Calculated properties

| compound | space group | functional | result | experiment |
|---|---|---|---|---|
| CaTiO3 | R3c | DFT (r2SCAN) | ε∞ 5.22; wavenumber of the lowest optical phonon at the Γ point 107 cm⁻¹; ω_max(Γ) with LO–TO splitting 831 cm⁻¹; mean polar phonon frequency 169 cm⁻¹ | CaTiO3 (Pnma): electronic permittivity = 6 (from n squared) |
| ThOTe | P4/nmm | DFT (r2SCAN) | ε∞ 9.76 | - |
| FeSi4P4 | P1 | DFT (r2SCAN) | ε∞ 14.66; minimum optical vibrational frequency 211 cm⁻¹; ω_max(Γ) with LO–TO splitting 531 cm⁻¹; maximum refractive index n over all polarization directions 3.93; average transverse effective charge of iron -5.56 e | - |
| SbSeI | C2/m | DFT (r2SCAN) | ε∞ 8.17; wavenumber of the lowest optical phonon at the Γ point 39 cm⁻¹; ω_max(Γ) with LO–TO splitting 218 cm⁻¹; in-plane birefringence 0.429 | - |
| CaInCl3 | R-3 | DFT (r2SCAN) | ε∞ 3.24 | - |
| Rb2Sr2W3O12 | C2 | DFT (r2SCAN) | ε∞ 2.71; wavenumber of the lowest optical phonon at the Γ point 43 cm⁻¹; ω_max(Γ) with LO–TO splitting 947 cm⁻¹ | - |
| Cs2HfF6 | Fm-3m | DFT (r2SCAN) | ε∞ 2.06; wavenumber of the lowest optical phonon at the Γ point 31 cm⁻¹; ω_max(Γ) with LO–TO splitting 586 cm⁻¹ | - |
| Ti(SCN)2Cl2 | P-1 | DFT (r2SCAN) | ε∞ 4.51 | - |
| Cs4BaI6 | I4/mmm | DFT (r2SCAN) | ε∞ 3.35 | - |
| LiRaBr3 | Pm-3m | DFT (r2SCAN) | ε∞ 3.58 | - |
| Cs2B2S3O13 | P21/c | DFT (r2SCAN) | ε∞ 2.39 | - |
| PbI2 | Pmma | DFT (r2SCAN) | ε∞ 5.72 | PbI2 (2H, P-3m1): electronic permittivity = 6.1 (in the basal plane) |